[DFT-r2SCAN] In-Ga-Zn oxide (amorphous, 1:1:2 metal atomic ratio), In atom (neighbours O at 2.04, 2.05, 2.07 and 2.14 Å; nearest metal Zn at 3.03 Å; 2.16 Å from the defect) at an O vacancy (charge +2; the missing O was bonded to 1 In, 1 Ga and 1 Zn; nearest metals In at 2.2 Å, Ga at 2.3 Å, Zn at 2.4 Å, Zn at 3.2 Å and Zn at 3.3 Å) (remark: such values missed their lab check, which had only other elements; a learned potential made the glass): quadrupole coupling constant C_Q of ¹¹⁵In = 350 MHz, quadrupolar asymmetry parameter η_Q = 0.80
[r2SCAN+rVV10//rev-vdW-DF2] Ni(CH2CHCH2)2 on N(CH3)2-covered, Si-terminated NiSi2(111) (N(CH3)2 coverage 2.6 nm⁻²), 1.15 nm² cell (remark: the same calculation in rev-vdW-DF2 missed its lab check on clean surfaces): E_ad (negative = bound) = -2.36 eV, change in adsorption energy relative to the clean surface (positive = weaker binding) = 0.82 eV